DFT results

With r2SCAN, we obtain for a Mg2MnFe3(0001) slab (P63/mmc) a surface energy of 1.68 J/m2. With r2SCAN, we obtain for a HfCoAl2(021) slab (Cmcm) (non-spin-polarized) a surface energy of 2.16 J/m2. With r2SCAN, we obtain for a Ca3Bi4(331) slab (Fdd2) a surface energy of 0.47 J/m2. Calculations on a La2O2Te(001) slab (I4/mmm) with r2SCAN yield a surface energy of 0.70 J/m2. With r2SCAN, we obtain for a CaY2Ge4O12(110) slab (Cmme) (remark: may be polar) a surface energy of 1.42 J/m2. With r2SCAN, we obtain for a NaCa3IrO6(01-12) slab (R-3c) a surface energy of 1.17 J/m2. Calculations on the (100) surface of SrLa2Se4 (I-42d) (another cut) with r2SCAN+rVV10 (remark: may be polar) yield a surface energy of 1.02 J/m2. With r2SCAN, we obtain for the (100) surface of GeTe2 (I-42d) a surface energy of 0.30 J/m2. With r2SCAN, we obtain for the (001) surface of Sr7Pb3N2 (Pmna) a surface energy of 0.74 J/m2. Calculations on a Ti3Pt2Zn(01-12) slab (P-3m1) with r2SCAN yield a surface energy of 1.92 J/m2. Calculations on a Ca7Bi3O2(101) slab (I4/mmm) with r2SCAN+rVV10 yield a surface energy of 0.66 J/m2. Calculations on the (001) surface of Mn6CoOs (Cmmm) with r2SCAN yield a surface energy of 2.18 J/m2. Calculations on the (001) surface of Fe7PtN2 (P4/mmm) with r2SCAN yield a surface energy of 1.71 J/m2. Calculations on the (110) surface of AgF (Pm-3m) with r2SCAN yield a surface energy of 0.42 J/m2. Calculations on the (113) surface of SmAuSb2 (P4/nmm) with r2SCAN yield a surface energy of 0.75 J/m2. Calculations on a MoP(10-10) slab (P-6m2) with r2SCAN yield a surface energy of 2.29 J/m2.